First-principles data

1. elementary step TaI₅* → TaI₄* + I* on the Al-terminated (110) surface of Al₃Ta at a preadsorbed Al coverage of 17.2 nm⁻², lateral cell area: 1.4 nm²: rev-vdW-DF2 transition-state Ta–I bond length for the bond being broken 3.77 Å, magnitude of the imaginary vibrational wavenumber at the saddle point, slab kept rigid 19 1/cm, Q_ads^TS (Bader, net) -1.95 e, ΔE_ZPE‡ for the forward reaction 0.00 eV